First-principles data

## Ba3Cd2Sb4 (space group C2/m), r2SCAN structure, axes b < c < a
r2SCAN + SOC + Boltzmann transport with a constant mean free path results
remark: the same calculation in r2SCAN missed its lab check; without dispersion, so weakly bound layers or chains may lie too far apart; its Fermi surface is small, so slight doping could change this greatly; so anisotropic that a polycrystal's value can lie far from the mean
apparent carrier density from the size of the mean Hall coefficient at 295 K: 0.0446 ×10²² cm⁻³
Hall mobility at 295 K per nm of mean free path: 6.41 cm²/(V s)

## Pt₃Ta (space group Pmmn, #59), r2SCAN structure, axes a < c < b
r2SCAN + Boltzmann transport with a constant mean free path results
remark: this method missed its lab check; so anisotropic that a polycrystal's value can lie far from the mean
apparent carrier density from the size of the mean Hall coefficient at 295 K: 3.10 ×10²² cm⁻³
Hall mobility at 295 K per nm of mean free path: 1.27 cm²/(V s)